Relaxed structures from a DFT study of Ni on In's site at the P core of the perfect 60° dislocation in InP (F-43m)

They can include metastable forms and reference structures, such as a clean host or a free molecule. Learned potentials proposed many of the starting structures, and made any amorphous part.

The defect in the dipole's cell (In287NiP288, charge -1, net moment 2 μB), relaxed in r2SCAN:
576
Lattice="19.6787 -20.5315 -0.9592 23.5939 20.5315 0.4259 0 0 16.707" pbc="T T T"
P 23.932 -3.852 -0.062
In 19.048 -2.98 -0.068
In 26.343 -2.993 -0.057
P 16.707 -3.884 0.04
P 21.713 -7.266 0.124
P 29.091 -7.195 0.137
In 24.117 -6.415 0.091
P 31.575 -3.569 0.091
P 21.536 -17.553 0.218
P 24.151 -14.143 0.241
In 26.584 -13.274 0.236
P 26.643 -10.681 0.193
In 21.783 -9.83 0.201
In 29.077 -9.813 0.217
In 16.906 -6.421 0.208
In 31.517 -6.228 0.191
In 16.818 -16.685 0.274
In 24.023 -16.737 0.269
P 16.953 -14.129 0.339
In 19.354 -13.251 0.266
P 19.382 -10.692 0.262
P 11.386 -0.62 0.271
In 14.624 -9.846 0.4
P 14.549 -7.317 0.411
In 34.205 -2.89 0.409
P 12.244 -10.708 0.537
In 12.046 -3.071 0.459
In 9.822 -6.607 0.646
P 42.17 -0.473 0.593
In 37.483 0.436 0.617
P 35.005 -0.412 0.694
P 7.406 -7.32 0.77
P 9.794 -4.123 0.812
P 38.007 2.958 0.771
In 33.451 4.073 0.943
In 35.861 7.308 0.891
In 5.34 -2.818 0.978
P 33.441 6.579 1.004
P 31.094 3.186 1.073
In 31.014 10.698 1.108
In 1.385 0.432 1.163
In 8.418 0.381 1.211
P 9.197 2.878 1.206
In 28.661 7.358 1.177
P 28.619 9.88 1.21
In 11.767 3.584 1.276
P 11.77 6.241 1.253
P 26.313 6.423 1.304
In 14.18 7.199 1.318
P 14.207 9.82 1.255
P 21.487 9.811 1.342
In 16.642 10.669 1.324
In 23.885 10.697 1.308
P 16.725 13.254 1.327
P 23.955 13.251 1.347
In 26.348 14.171 1.303
P 5.878 -0.314 1.383
P 16.852 2.951 1.44
In 26.448 3.879 1.357
P 19.114 6.386 1.38
In 21.517 7.25 1.369
In 19.173 14.092 1.368
P 19.404 16.654 1.436
P 26.551 16.71 1.409
In 21.867 17.548 1.445
P 14.908 -0.561 1.463
P 24.108 2.958 1.467
In 19.257 3.819 1.47
In 17.249 0.398 1.627
P 22.16 -0.467 1.72
P 29.324 -0.419 1.712
In 24.523 0.424 1.709
P 20.28 -3.856 2.041
In 22.661 -2.994 2
In 31.427 0.859 2.022
P 27.679 -3.806 2.068
In 15.492 -3.006 2.11
In 30.119 -2.897 2.117
P 25.375 -7.25 2.191
In 20.489 -6.409 2.206
In 27.796 -6.386 2.208
In 20.376 -16.677 2.306
P 20.53 -14.113 2.347
In 22.954 -13.254 2.313
P 22.996 -10.683 2.29
P 30.277 -10.734 2.316
In 25.415 -9.828 2.273
P 18.11 -7.28 2.297
P 32.73 -7.165 2.303
P 17.945 -17.575 2.351
In 15.811 -13.236 2.438
In 18.193 -9.828 2.355
P 15.808 -10.697 2.476
In 13.358 -6.474 2.513
In 35.202 -6.39 2.452
P 13.213 -3.956 2.522
P 35.392 -3.81 2.504
In 11.049 -9.903 2.643
In 37.914 -2.993 2.568
P 11.013 -7.398 2.716
P 38.573 -0.487 2.698
In 41.037 0.423 2.679
In 34.055 0.686 2.825
In 6.28 -6.414 2.873
In 8.765 -3.157 2.93
In 36.956 3.923 2.873
P 6.364 -3.887 3.001
P 34.56 3.169 3.009
P 37.015 6.45 2.965
In 32.259 7.385 3.109
P 2.643 -0.444 3.18
Ni 4.805 0.542 3.227
In 29.918 4.052 3.174
P 32.216 9.896 3.182
P 9.512 -0.718 3.295
P 5.519 2.762 3.253
In 7.939 3.767 3.279
P 8.104 6.362 3.282
P 29.869 6.56 3.252
In 10.562 7.168 3.329
In 13.001 10.738 3.329
In 27.446 10.736 3.31
In 13.532 0.246 3.425
P 13.129 2.833 3.384
P 15.449 6.364 3.422
In 25.114 7.283 3.396
P 17.861 9.807 3.417
P 25.069 9.831 3.389
In 20.282 10.666 3.431
P 27.481 13.269 3.375
In 22.784 14.118 3.443
P 27.648 3.011 3.451
In 15.541 3.774 3.496
In 22.893 3.839 3.543
P 22.736 6.394 3.46
In 17.87 7.229 3.459
P 20.365 13.23 3.452
P 23.017 16.668 3.519
In 25.43 17.642 3.494
P 20.515 2.964 3.577
P 18.538 -0.462 3.758
P 25.76 -0.473 3.832
In 20.91 0.42 3.772
In 28.078 0.499 3.763
P 23.932 -3.852 4.115
In 19.047 -2.98 4.109
In 26.343 -2.993 4.12
P 16.707 -3.884 4.217
In 24.023 -16.73 4.318
P 21.714 -7.266 4.301
P 29.091 -7.195 4.313
In 24.117 -6.415 4.268
P 31.576 -3.569 4.268
P 21.541 -17.555 4.381
In 16.818 -16.685 4.446
P 24.151 -14.138 4.387
In 19.354 -13.251 4.439
In 26.584 -13.273 4.399
P 19.382 -10.692 4.439
P 26.644 -10.68 4.368
In 21.783 -9.83 4.376
In 29.077 -9.813 4.391
In 16.906 -6.421 4.385
In 31.517 -6.228 4.367
P 11.401 -0.622 4.436
P 16.954 -14.129 4.516
In 14.624 -9.845 4.577
P 14.549 -7.317 4.588
In 12.053 -3.072 4.633
In 34.206 -2.89 4.586
P 12.244 -10.708 4.715
P 42.18 -0.474 4.748
In 9.822 -6.605 4.821
In 37.483 0.436 4.793
P 7.405 -7.315 4.943
P 35.005 -0.412 4.872
P 38.007 2.958 4.948
P 9.798 -4.122 4.985
In 5.334 -2.816 5.06
P 5.877 -0.298 5.081
In 33.451 4.073 5.121
In 35.861 7.308 5.069
In 1.4 0.43 5.216
P 33.442 6.579 5.182
In 8.42 0.377 5.301
P 31.094 3.187 5.25
In 31.014 10.703 5.287
P 9.198 2.875 5.36
In 11.767 3.581 5.448
P 11.77 6.24 5.429
In 28.661 7.359 5.354
P 14.207 9.82 5.431
P 28.619 9.882 5.386
In 26.448 3.879 5.534
P 26.313 6.424 5.481
In 14.18 7.199 5.494
In 21.518 7.25 5.545
P 21.488 9.811 5.518
In 16.642 10.669 5.5
In 23.886 10.697 5.484
P 16.726 13.254 5.503
P 23.954 13.251 5.523
In 19.174 14.092 5.543
In 26.346 14.172 5.472
P 14.917 -0.56 5.64
P 16.854 2.951 5.615
P 24.108 2.958 5.644
In 19.259 3.82 5.646
P 19.115 6.387 5.556
P 19.405 16.654 5.611
P 26.548 16.712 5.559
In 21.869 17.548 5.61
In 17.255 0.399 5.805
P 22.16 -0.467 5.897
P 29.324 -0.419 5.889
In 24.523 0.424 5.885
P 20.28 -3.856 6.218
P 27.679 -3.806 6.245
In 22.661 -2.994 6.177
In 31.427 0.86 6.199
In 15.495 -3.005 6.288
In 30.12 -2.897 6.294
In 25.414 -9.829 6.448
P 25.375 -7.251 6.368
In 20.489 -6.408 6.383
In 27.796 -6.387 6.384
P 17.948 -17.575 6.523
In 20.377 -16.68 6.466
P 20.531 -14.116 6.519
In 22.956 -13.266 6.474
P 22.997 -10.69 6.461
P 30.279 -10.728 6.492
In 18.193 -9.828 6.531
P 18.11 -7.28 6.474
P 32.731 -7.163 6.48
In 15.811 -13.236 6.615
In 35.203 -6.389 6.628
P 15.808 -10.697 6.654
In 13.358 -6.474 6.691
P 13.215 -3.956 6.699
P 35.394 -3.809 6.681
In 37.917 -2.992 6.743
In 11.049 -9.9 6.82
In 41.051 0.424 6.839
P 11.011 -7.395 6.893
P 38.584 -0.487 6.87
In 6.276 -6.384 7.035
In 34.055 0.687 7.002
In 36.956 3.923 7.049
P 6.346 -3.843 7.134
In 8.76 -3.151 7.094
P 37.015 6.45 7.143
P 34.56 3.17 7.187
In 4.935 0.456 7.324
In 32.259 7.387 7.286
P 9.499 -0.707 7.421
P 2.454 -0.433 7.358
P 5.487 2.992 7.422
In 7.992 3.784 7.441
In 29.919 4.053 7.351
P 29.87 6.561 7.429
P 32.216 9.898 7.358
P 8.107 6.376 7.456
In 10.568 7.178 7.503
In 13.004 10.741 7.505
In 27.448 10.741 7.485
P 27.483 13.277 7.547
In 13.545 0.255 7.6
P 13.134 2.839 7.559
P 27.648 3.012 7.628
P 15.45 6.366 7.598
P 22.737 6.395 7.636
In 17.871 7.231 7.635
In 25.115 7.285 7.573
P 17.862 9.808 7.594
P 25.072 9.834 7.566
In 20.282 10.665 7.607
P 20.364 13.23 7.629
In 22.782 14.115 7.617
In 15.546 3.777 7.671
In 22.894 3.84 7.72
P 23.011 16.668 7.694
In 25.439 17.591 7.66
P 20.516 2.964 7.753
P 18.54 -0.462 7.937
In 28.078 0.499 7.94
P 25.761 -0.473 8.009
In 20.911 0.42 7.95
P 23.933 -3.852 8.291
In 19.048 -2.98 8.287
In 26.343 -2.993 8.297
In 24.118 -6.415 8.444
P 16.707 -3.884 8.395
P 31.577 -3.568 8.445
In 23.985 -16.67 8.55
P 26.645 -10.676 8.545
In 21.785 -9.833 8.549
P 21.715 -7.268 8.476
P 29.092 -7.192 8.49
In 31.518 -6.227 8.544
P 21.524 -17.538 8.563
In 16.82 -16.686 8.62
P 24.143 -14.099 8.577
In 19.356 -13.252 8.613
In 26.588 -13.268 8.579
P 19.383 -10.693 8.614
In 29.079 -9.809 8.568
In 16.907 -6.421 8.563
P 11.396 -0.62 8.569
P 16.956 -14.13 8.691
In 14.625 -9.845 8.755
P 14.548 -7.316 8.766
In 12.045 -3.071 8.803
In 34.207 -2.89 8.761
P 12.243 -10.706 8.893
P 42.149 -0.468 8.936
In 9.818 -6.6 8.996
P 35.009 -0.413 9.046
In 37.488 0.436 8.964
P 7.396 -7.3 9.108
P 38.009 2.958 9.123
P 9.785 -4.113 9.155
In 35.861 7.31 9.247
In 5.354 -2.919 9.275
In 33.452 4.075 9.298
In 1.336 0.459 9.449
P 31.095 3.188 9.428
P 33.442 6.581 9.359
P 6.029 -0.433 9.465
In 8.568 0.377 9.504
P 9.213 2.895 9.544
In 28.661 7.362 9.53
In 31.011 10.714 9.457
In 11.788 3.598 9.626
P 11.774 6.25 9.606
P 14.209 9.824 9.608
P 28.619 9.885 9.562
In 26.448 3.88 9.711
P 19.115 6.387 9.733
P 26.314 6.425 9.657
In 14.185 7.204 9.67
In 21.518 7.25 9.722
P 21.487 9.811 9.695
In 16.644 10.671 9.677
In 23.885 10.695 9.661
P 23.951 13.249 9.699
P 16.726 13.256 9.68
In 19.174 14.093 9.72
In 26.346 14.159 9.651
P 26.542 16.703 9.746
P 14.913 -0.558 9.818
P 16.854 2.952 9.792
P 24.108 2.958 9.821
In 19.259 3.82 9.823
P 19.404 16.655 9.789
In 21.868 17.545 9.79
In 17.254 0.399 9.981
P 22.16 -0.467 10.075
P 29.326 -0.417 10.066
In 24.523 0.425 10.063
P 20.281 -3.859 10.395
P 27.68 -3.805 10.421
In 22.661 -2.994 10.354
In 31.43 0.86 10.375
P 25.376 -7.249 10.545
In 15.49 -3.006 10.463
In 30.12 -2.895 10.47
P 22.995 -10.675 10.644
In 25.416 -9.826 10.626
In 20.491 -6.412 10.56
In 27.797 -6.385 10.561
P 17.943 -17.572 10.704
In 20.367 -16.668 10.659
P 20.529 -14.107 10.7
In 22.948 -13.243 10.668
P 30.278 -10.727 10.67
In 18.196 -9.83 10.709
P 18.111 -7.282 10.651
P 32.731 -7.163 10.657
In 15.814 -13.237 10.791
P 15.81 -10.698 10.83
In 35.203 -6.389 10.806
In 13.354 -6.471 10.866
P 13.206 -3.951 10.873
P 35.393 -3.809 10.858
In 37.915 -2.993 10.922
In 11.046 -9.896 10.996
In 41.029 0.429 11.031
P 11.005 -7.389 11.069
P 38.571 -0.486 11.051
In 6.282 -6.422 11.229
In 34.059 0.686 11.176
In 36.958 3.922 11.226
In 8.765 -3.163 11.279
P 37.018 6.449 11.318
P 6.361 -3.888 11.356
P 34.562 3.169 11.362
P 2.452 -0.429 11.544
In 29.919 4.055 11.528
In 32.257 7.395 11.461
P 32.211 9.908 11.533
P 9.508 -0.72 11.646
In 4.926 0.46 11.58
P 5.484 2.992 11.605
In 7.995 3.787 11.631
P 8.107 6.377 11.635
P 29.869 6.563 11.605
P 13.135 2.839 11.739
In 10.569 7.18 11.682
In 25.114 7.283 11.75
P 25.069 9.831 11.743
In 13.004 10.741 11.682
In 27.445 10.734 11.664
P 27.48 13.269 11.728
In 13.548 0.255 11.784
P 27.649 3.013 11.805
In 15.548 3.778 11.85
P 15.451 6.367 11.776
P 22.736 6.394 11.813
In 17.872 7.231 11.812
P 17.862 9.809 11.771
In 20.283 10.666 11.784
P 20.364 13.231 11.806
In 22.783 14.114 11.797
In 25.437 17.59 11.849
P 20.514 2.963 11.931
In 22.893 3.839 11.897
P 23.011 16.669 11.874
P 18.536 -0.462 12.115
In 20.908 0.419 12.127
In 28.078 0.5 12.116
P 25.761 -0.472 12.186
P 23.933 -3.852 12.468
In 19.046 -2.981 12.461
In 26.343 -2.992 12.474
In 24.118 -6.415 12.622
P 16.705 -3.884 12.57
P 31.576 -3.568 12.622
P 21.524 -17.538 12.743
In 23.986 -16.672 12.744
P 26.645 -10.676 12.722
In 21.786 -9.833 12.737
In 29.079 -9.809 12.746
P 21.715 -7.269 12.657
P 29.091 -7.192 12.667
In 16.905 -6.422 12.738
In 31.518 -6.227 12.722
In 16.82 -16.685 12.805
P 24.143 -14.1 12.757
In 19.356 -13.252 12.798
In 26.588 -13.268 12.762
P 19.383 -10.693 12.794
P 11.409 -0.624 12.773
P 16.956 -14.129 12.87
In 14.624 -9.844 12.929
P 14.547 -7.315 12.94
In 34.206 -2.889 12.94
In 12.05 -3.077 12.991
P 12.243 -10.707 13.066
P 42.148 -0.468 13.115
In 9.818 -6.6 13.179
P 35.007 -0.412 13.225
In 37.486 0.436 13.15
P 7.399 -7.306 13.31
P 9.788 -4.113 13.345
P 38.009 2.958 13.302
In 35.861 7.309 13.42
In 5.356 -2.92 13.478
In 33.452 4.074 13.472
P 33.441 6.581 13.531
In 1.335 0.46 13.644
P 31.095 3.186 13.602
In 31.012 10.709 13.643
P 6.027 -0.434 13.707
In 8.562 0.379 13.721
P 9.212 2.896 13.729
In 28.661 7.36 13.708
P 28.619 9.883 13.74
In 11.787 3.599 13.806
P 11.773 6.251 13.784
P 26.314 6.424 13.834
In 14.185 7.204 13.848
P 14.208 9.823 13.786
In 23.884 10.695 13.839
In 26.346 14.159 13.831
In 26.448 3.88 13.888
P 19.114 6.386 13.91
In 21.518 7.249 13.899
P 21.487 9.811 13.872
In 16.644 10.67 13.854
P 23.951 13.249 13.878
P 16.726 13.256 13.857
In 19.174 14.093 13.898
P 26.543 16.704 13.93
P 14.908 -0.558 14.002
P 16.852 2.951 13.971
P 24.108 2.958 13.998
In 19.258 3.82 14
P 19.404 16.655 13.966
In 21.868 17.546 13.973
P 29.324 -0.419 14.243
In 17.25 0.398 14.161
In 24.523 0.425 14.239
P 22.16 -0.467 14.251
In 22.66 -2.994 14.531
P 20.28 -3.856 14.571
P 27.679 -3.806 14.598
In 15.493 -3.006 14.641
In 30.12 -2.896 14.647
In 31.427 0.859 14.554
P 25.375 -7.252 14.722
In 20.488 -6.408 14.737
In 27.797 -6.387 14.739
In 20.376 -16.679 14.85
P 22.998 -10.692 14.827
P 30.279 -10.728 14.847
In 25.414 -9.83 14.805
P 18.109 -7.28 14.826
P 32.731 -7.163 14.834
P 17.946 -17.573 14.884
P 20.531 -14.115 14.881
In 22.956 -13.268 14.862
In 18.193 -9.828 14.886
In 15.811 -13.236 14.968
P 15.808 -10.697 15.005
In 13.358 -6.474 15.044
In 35.203 -6.389 14.983
P 35.393 -3.809 15.035
P 13.213 -3.954 15.056
In 37.915 -2.992 15.1
In 11.049 -9.901 15.172
P 11.011 -7.396 15.245
P 38.58 -0.487 15.231
In 41.045 0.426 15.221
In 6.275 -6.399 15.422
In 34.055 0.688 15.354
In 36.956 3.924 15.403
In 8.755 -3.161 15.466
P 34.56 3.171 15.538
P 37.015 6.451 15.494
P 6.346 -3.862 15.575
In 32.26 7.385 15.638
P 2.451 -0.431 15.729
In 29.919 4.052 15.703
P 32.217 9.896 15.71
In 4.932 0.45 15.84
P 5.488 2.988 15.788
In 7.992 3.786 15.822
P 8.106 6.377 15.815
P 29.87 6.559 15.782
In 27.447 10.737 15.842
P 9.475 -0.718 15.872
P 13.128 2.836 15.918
In 10.567 7.179 15.862
In 25.114 7.284 15.927
P 17.861 9.807 15.948
P 25.07 9.832 15.92
In 13.004 10.741 15.86
P 27.48 13.272 15.908
In 13.52 0.249 15.959
P 27.648 3.011 15.981
In 15.543 3.773 16.028
P 15.449 6.364 15.953
P 22.736 6.394 15.99
In 17.87 7.229 15.99
In 20.281 10.665 15.962
P 20.364 13.23 15.983
In 22.782 14.115 15.976
In 25.44 17.591 16.04
P 20.515 2.964 16.108
In 22.893 3.839 16.074
P 23.012 16.668 16.053
P 18.538 -0.462 16.291
In 20.909 0.42 16.303
In 28.078 0.499 16.293
P 25.76 -0.473 16.362
